DFT results

formula, space group, case, functional, remark, ionization energy [eV]
Sn2PbS2Se, Cmc2_1, "(100) face, slab thickness = 11.3 Å", DFT-r2SCAN, -, 4.54
Ta2FeO6, C2/m, "(010) face, slab thickness = 5.6 Å", DFT-r2SCAN, -, 3.40
AgRaSF, P4/nmm, "(100) face, slab thickness = 4.3 Å", HISS+SOC, -, 4.75
LuTeH, P-6m2, "(11-20) face, slab thickness = 7.7 Å", DFT-PBEsol, -, 4.80
Sc2S3, C2/c, "(010) face, slab thickness = 5.4 Å", DFT-PBEsol, -, 5.55
NaK2SbO4, I-4, "(100) face, slab thickness = 12.2 Å", HISS+SOC, -, 7.89
Sn2GeSi, I-42d, "(110) face, H-terminated 6.4 Å slab", MS1, -, 4.84
VTiO4, -, "(010)-oriented slab, approximately 8 Å in thickness, {100}-oriented with respect to the parent tetragonal axes", HSE03, doubtful, 5.56
NbScO4, C2/m, "(110) face, slab thickness = 3.7 Å", WC, -, 7.12
KNa4I5, Immm, "(100) surface, 4.6 Å film", DFT-HSE06, -, 6.42
K2MgH4, I4/mmm, "(001) surface, 20.1 Å film", LAK, -, 3.91
ZnSnCdO3, P2_1/m, "(010) face, slab thickness = 6.6 Å", DFT (LDA), -, 5.12
TiCl2, R3m, "2D form, number of layers: 3", r²SCAN+rVV10, -, 4.39
Ge6SnSe8, -, "Sn_{Se}× (next to 2 Ge and 1 Sn) in a sheet, 30-site supercell", DFT-HSE06, -, 5.16
MnPt2Se6, C2/m, "sheet, 1 layer", DFT (LDA), -, 5.55
Zr2HfSiC4, P3m1, "(11-20) face, slab thickness = 5.2 Å", DFT-r2SCAN, -, 3.11